First-principles data

Task: estimate the harmonic transition-state theory on r²SCAN+rVV10//rev-vdW-DF2 result for the reaction Ru(Me-amd)2(CO)2* → Ru(Me-amd)2(CO)* + CO* on Ru(0001) precovered with 10.1 H per nm² (1.59 nm² cell, Me-amd: N,N'-dimethylacetamidinate) (remark: the same calculation in rev-vdW-DF2 missed its lab check on clean surfaces' barriers; the search may have missed a lower arrangement of the layer; may be too fast, as any rise to the separated fragments isn't counted).
Answer: log10 of the forward rate constant in s⁻¹ (200 °C) 8.6, log10 of the forward rate constant in s⁻¹ (300 °C) 9.2 and log10 of the forward rate constant in s⁻¹ (400 °C) 9.6

Q: What does harmonic transition-state theory on RPBE//rev-vdW-DF2 give for the dissociation of adsorbed CH$_{3}$CHC into adsorbed CH$_{2}$CHC and H on Mo(110)?
A: The log10 of the forward rate constant in s⁻¹ (200 °C) is 8.7, the log10 of the forward rate constant in s⁻¹ (300 °C) is 9.4, the log10 of the forward rate constant in s⁻¹ (400 °C) is 9.9 and the log10 of the backward rate constant in s⁻¹ (300 °C, per site at unit coverages) is 6.3.